Calculated properties

We ran r²SCAN on the (10-10) surface of Fe6Ge2Si (P-62m) (ending in Fe over Ge) and found that its work function is 4.62 eV.

We ran r²SCAN on the (100) facet of NiSb3 (Im-3) (Sb termination above Sb and Ni) and found that its work function is 4.64 eV.

We ran r²SCAN on the (100) facet of InMgLa14 (P4/mmm) (La2.5Mg0.5 (out of La3Mg) termination above 4 La) and found that its work function is 2.85 eV.

We ran r²SCAN on the (10-10) facet of AlZnY (P6_3/mmc) (half a plane of Y termination above ZnAl) and found that its work function is 2.89 eV.